DFT results

compound & method & remark & result \\
\hline
O on B's site beside Cl on N's site in free-standing monolayer h-BN & r2SCAN+rVV10 & the same atoms are lower as another defect; depends on the cell's size; not checked against measurements & formation energy when neutral (from O2 gas, Cl2 gas, α-B and N2 gas) 7.08 eV \\
extra Cl atom on the surface of free-standing pentagonal monolayer PdS2 & rev-vdW-DF2 & not checked against measurements & neutral-state formation energy with gaseous Cl2 as the reference phase -0.06 eV \\